| formula | symmetry | system | theory | remark | ionisation energy [eV] | measured |
|---|---|---|---|---|---|---|
| (110) tetragonal Al2CO surface | I-42d | 7.8 Å slab | rVV10 | - | 5.0 | - |
| (100) orthorhombic HgMgSe2 surface | Pna21 | 14.8 Å slab | LDA | - | 6.0 | - |
| (100) orthorhombic Cd3Hg2S5 surface | Imm2 | 8.3 Å slab | r²SCAN | - | 6.1 | - |
| (11-20) hexagonal KSe2V surface | P63/mmc | 5.2 Å slab | HSE06 | doubtful: the cells may differ in a second way, such as a distortion that only some of them made, so their differences needn't come from the stated change | 4.5 | - |
| YRhAu2 | I-4m2 | (100) surface, 8.3 Å film | r²SCAN | - | 3.7 | - |
| (100) tetragonal CsCuNa2S2 surface | I4/mmm | 9.9 Å slab | PBEsol | - | 3.6 | - |
| trigonal O2Sn | P-3m1 | 2D sheet, 1-layer | rev-vdW-DF2 | - | 8.6 | O2Sn (P42/mnm): ionisation energy 7.9 eV (valence band maximum relative to vacuum) |
| (010) orthorhombic Br3CsK2 surface | Immm | 10.3 Å slab | PBEsol | - | 5.8 | - |